DFT results

formula, system, method, remark, log10 of the forward rate constant in s⁻¹ (200 °C), log10 of the forward rate constant in s⁻¹ (300 °C), log10 of the forward rate constant in s⁻¹ (400 °C), "log10 of the reaction probability per collision from the gas (300 °C, if the layer doesn't block it)"
the reaction Al(CH3CH(CH2)CH3)3* → Al(CH3CH(CH2)CH3)2* + CH3CH(CH2)CH3* on Al/Ni-terminated NiAl(110) precovered with 3.0 (EtCp) per nm², 1.64 nm² cell, harmonic transition-state theory on rev-vdW-DF2, "this method missed its lab check on clean surfaces' barriers; only an estimate, as no saddle converged; may be too fast, as any rise to the separated fragments isn't counted", -18.9, -13.7, -10.0, -25.1